Q: What does BEEF-vdW on rev-vdW-DF2 geometries give for an ordered monolayer of the amine C8H19N (R-NH2 → RNH2*, R = octyl) on adsorbate-free Cu(110) surface (coverage 3.72 molecules nm⁻², 1 per surface cell) (remark: not checked against measurements; a thicker slab binds a little more weakly)?
A: The reaction energy per molecule (from the uncoated surface and the gas, negative if favourable) is -1.06 eV.

Task: estimate the rev-vdW-DF2 result for an ordered monolayer of the carboxylic acid C12H22O2 (R-COOH → RCOO* + H*, R = undec-10-enyl, H* on a surface anion) on unpassivated (10-10) face of wurtzite ZnO (coverage 2.98 molecules nm⁻², 1 per surface cell) (remark: not checked against measurements).
Answer: reaction energy per molecule (from the uncoated surface and the gas, negative if favourable) -3.08 eV and reaction energy per area (from the uncoated surface and the gas, negative if favourable) -9.2 eV/nm²

Q: What does optB88-vdW on rev-vdW-DF2 geometries give for an ordered monolayer of the carboxylic acid C7HF5O2 (R-COOH → RCOO* + ½ H2, R = pentafluorophenyl) on clean TiN(100) surface (coverage 3.2 molecules nm⁻², 2 per surface cell) (remark: not checked against measurements)?
A: The reaction energy per molecule (from the uncoated surface and the gas, negative if favourable) is -3.02 eV.

Q: What does optB88-vdW on rev-vdW-DF2 geometries give for an ordered monolayer of the aminosilane C14H16F17NSi (O-H* + R-SiMe2(NMe2) → O-SiMe2R* + HNMe2, R = 1H,1H,2H,2H-perfluorodecyl) on Si(111), with one OH on each top Si atom (2.61 molecules per nm², 1 per cell) (remark: not checked against measurements)?
A: The reaction energy per molecule (from the uncoated surface and the gas, negative if favourable) is -1.86 eV.

Q: What does rev-vdW-DF2 give for an ordered monolayer of the carboxylic acid C12H22O2 (R-COOH → RCOO* + ½ H2, R = undec-10-enyl) on bare Ta(110) (5.21 molecules per nm², 2 per cell) (remark: not checked against measurements; a carboxylate has bent over, and binds through its carbon too)?
A: The reaction energy per molecule (from the uncoated surface and the gas, negative if favourable) is -3.92 eV and the reaction energy per area (from the uncoated surface and the gas, negative if favourable) is -20.4 eV/nm².

Task: estimate the optB88-vdW on rev-vdW-DF2 geometries result for an ordered monolayer of the thiol C12H26S (R-SH → RS* + ½ H2, R = dodecyl) on adsorbate-free Nb(110) surface (coverage 4.34 molecules nm⁻², 1 per surface cell) (remark: not checked against measurements).
Answer: reaction energy per molecule (from the uncoated surface and the gas, negative if favourable) -4.01 eV

Task: estimate the r²SCAN+rVV10 on rev-vdW-DF2 geometries result for an ordered monolayer of the phosphonic acid C8H19O3P (R-PO(OH)2 → RPO3H* + ½ H2, R = octyl) on adsorbate-free Ru(10-10) surface (coverage 3.49 molecules nm⁻², 2 per surface cell) (remark: not checked against measurements).
Answer: reaction energy per molecule (from the uncoated surface and the gas, negative if favourable) -3.11 eV and work function of the uncoated surface 4.83 eV

Q: What does optB88-vdW on rev-vdW-DF2 geometries give for an ordered monolayer of the alcohol C8H18O (R-OH → RO* + ½ H2, R = octyl) on adsorbate-free Ir(111) surface (coverage 5.24 molecules nm⁻², 1 per surface cell) (remark: not checked against measurements; a thicker slab probably binds a little more strongly)?
A: The reaction energy per molecule (from the uncoated surface and the gas, negative if favourable) is -0.88 eV.

Task: estimate the rev-vdW-DF2 result for an ordered monolayer of the carboxylic acid C9H18O2 (R-COOH → RCOO* + H*, R = octyl, H* on a surface anion) on uncovered β-Ga<sub>2</sub>O<sub>3</sub> (010) surface (coverage 1.46 molecules nm⁻², 1 per surface cell) (remark: not checked against measurements; the uncoated surface has a lower, rebuilt form).
Answer: reaction energy per molecule (from the uncoated surface and the gas, negative if favourable) -3.83 eV and reaction energy per area (from the uncoated surface and the gas, negative if favourable) -5.6 eV/nm²

Task: estimate the rev-vdW-DF2 result for an ordered monolayer of the phosphonic acid C18H39O3P (R-PO(OH)2 → RPO3H* + ½ H2, R = octadecyl) on adsorbate-free Ti(0001) surface (coverage 4.49 molecules nm⁻², 1 per surface cell) (remark: not checked against measurements; r2SCAN+rVV10's magnetism here may be an artefact; without spin, though the layer may be magnetic).
Answer: reaction energy per molecule (from the uncoated surface and the gas, negative if favourable) -5.27 eV and reaction energy per area (from the uncoated surface and the gas, negative if favourable) -23.7 eV/nm²

Task: estimate the r²SCAN+rVV10 on rev-vdW-DF2 geometries result for an ordered monolayer of the amine C10H6F17N (R-NH2 → RNH2*, R = 1H,1H,2H,2H-perfluorodecyl) on adsorbate-free Ag(111) surface (coverage 2.32 molecules nm⁻², 1 per surface cell) (remark: not checked against measurements).
Answer: reaction energy per molecule (from the uncoated surface and the gas, negative if favourable) -1.54 eV and work function of the uncoated surface 4.52 eV

Q: What does rev-vdW-DF2 give for an ordered monolayer of the carboxylic acid C8H8O2 (R-COOH → RCOO* + ½ H2, R = benzyl) on bare NiAl(110) (3.46 molecules per nm², 2 per cell) (remark: not checked against measurements)?
A: The reaction energy per molecule (from the uncoated surface and the gas, negative if favourable) is -1.95 eV, the reaction energy per area (from the uncoated surface and the gas, negative if favourable) is -6.7 eV/nm² and the work function of the uncoated surface is 4.91 eV.

Q: What does optB88-vdW on rev-vdW-DF2 geometries give for an ordered monolayer of the carboxylic acid C13H23F3O2 (R-COOH → RCOO* + H*, R = 12,12,12-trifluorododecyl, H* on a surface anion) on clean GaN(10-10) surface (coverage 2.43 molecules nm⁻², 2 per surface cell) (remark: not checked against measurements)?
A: The reaction energy per molecule (from the uncoated surface and the gas, negative if favourable) is -4.83 eV.

Task: estimate the r²SCAN+rVV10 on rev-vdW-DF2 geometries result for an ordered monolayer of the carboxylic acid C8H8O2 (R-COOH → RCOO* + ½ H2, R = benzyl) on clean RuAl(110) surface (coverage 3.99 molecules nm⁻², 2 per surface cell) (remark: not checked against measurements; r2SCAN+rVV10's magnetism here may be an artefact).
Answer: reaction energy per molecule (from the uncoated surface and the gas, negative if favourable) -1.91 eV and work function of the uncoated surface 4.81 eV

Task: estimate the rev-vdW-DF2 result for an ordered monolayer of the sulfonic acid C8H18O3S (R-SO3H → RSO3* + H*, R = octyl, H* on a surface anion) on bare rutile TiO2(110) (2.61 molecules per nm², 1 per cell) (remark: not checked against measurements; sensitive to the slab's thickness).
Answer: reaction energy per molecule (from the uncoated surface and the gas, negative if favourable) -2.73 eV and reaction energy per area (from the uncoated surface and the gas, negative if favourable) -7.1 eV/nm²

Task: estimate the BEEF-vdW on rev-vdW-DF2 geometries result for an ordered monolayer of the thiol C18H38S (R-SH → RS* + ½ H2, R = octadecyl) on bare β-Mo2N(001) (5.54 molecules per nm², 1 per cell) (remark: not checked against measurements; r2SCAN+rVV10's magnetism here may be an artefact; the uncoated surface has a lower, rebuilt form).
Answer: reaction energy per molecule (from the uncoated surface and the gas, negative if favourable) -2.54 eV

Q: What does optB88-vdW on rev-vdW-DF2 geometries give for an ordered monolayer of the silanetriol C4H12O3Si (O-H* + R-Si(OH)3 → O-Si(OH)2R* + H2O, R = butyl) on hydroxylated rutile SnO2(110), with 4.7 terminal OH and 4.7 bridging OH per nm² (coverage 4.66 molecules nm⁻², 2 per surface cell) (remark: not checked against measurements; sensitive to the slab's thickness; the silanes aren't cross-linked; includes a rearrangement of the surface)?
A: The reaction energy per molecule (from the uncoated surface and the gas, negative if favourable) is -0.79 eV.

Q: What does rev-vdW-DF2 give for an ordered monolayer of the carboxylic acid C12H25NO2 (R-COOH → RCOO* + ½ H2, R = 11-aminoundecyl) on adsorbate-free Mo(110) surface (coverage 4.77 molecules nm⁻², 1 per surface cell) (remark: not checked against measurements; a carboxylate has bent over, and binds through its carbon too)?
A: The reaction energy per molecule (from the uncoated surface and the gas, negative if favourable) is -3.27 eV and the reaction energy per area (from the uncoated surface and the gas, negative if favourable) is -15.6 eV/nm².

Task: estimate the rev-vdW-DF2 result for an ordered monolayer of the phosphonic acid C18H39O3P (R-PO(OH)2 → RPO3H* + ½ H2, R = octadecyl) on bare Pd(111) (5.09 molecules per nm², 1 per cell) (remark: not checked against measurements; r2SCAN+rVV10's magnetism here may be an artefact).
Answer: reaction energy per molecule (from the uncoated surface and the gas, negative if favourable) -2.20 eV, reaction energy per area (from the uncoated surface and the gas, negative if favourable) -11.2 eV/nm² and work function of the uncoated surface 5.60 eV

Q: What does optB88-vdW on rev-vdW-DF2 geometries give for an ordered monolayer of C6H6O (R-OH → RO* + H*, R = phenyl, H* on a surface anion) on bare α-Al<sub>2</sub>O<sub>3</sub>(1-102) slab (coverage 2.74 molecules nm⁻², 2 per surface cell) (remark: not checked against measurements)?
A: The reaction energy per molecule (from the uncoated surface and the gas, negative if favourable) is -2.33 eV.

Q: What does r²SCAN+rVV10 on rev-vdW-DF2 geometries give for an ordered monolayer of the thiol C12H26S (R-SH → RS* + ½ H2, R = dodecyl) on bare θ-TaN(0001), ending in Ta (5.38 molecules per nm², 2 per cell) (remark: not checked against measurements; the uncoated surface has a lower, rebuilt form)?
A: The reaction energy per molecule (from the uncoated surface and the gas, negative if favourable) is -3.79 eV.

Task: estimate the r²SCAN+rVV10 on rev-vdW-DF2 geometries result for an ordered monolayer of the thiol C6H6S (R-SH → RS* + H*, R = phenyl, H* on a surface anion) on pristine m-ZrO<sub>2</sub>(001) (coverage 3.73 molecules nm⁻², 1 per surface cell) (remark: not checked against measurements; the surface may rebuild to a lower form).
Answer: reaction energy per molecule (from the uncoated surface and the gas, negative if favourable) -1.84 eV

Task: estimate the optB88-vdW on rev-vdW-DF2 geometries result for an ordered monolayer of the phosphonic acid C8H19O3P (R-PO(OH)2 → RPO3* + H2, R = octyl) on adsorbate-free Pt(111) surface (coverage 4.28 molecules nm⁻², 2 per surface cell) (remark: not checked against measurements).
Answer: reaction energy per molecule (from the uncoated surface and the gas, negative if favourable) -0.75 eV

Task: estimate the rev-vdW-DF2 result for an ordered monolayer of the phosphonic acid C7H9O3P (R-PO(OH)2 → RPO3H* + ½ H2, R = benzyl) on adsorbate-free Co(0001) surface (coverage 4.76 molecules nm⁻², 2 per surface cell) (remark: not checked against measurements).
Answer: reaction energy per molecule (from the uncoated surface and the gas, negative if favourable) -2.16 eV, reaction energy per area (from the uncoated surface and the gas, negative if favourable) -10.3 eV/nm² and work function of the uncoated surface 5.23 eV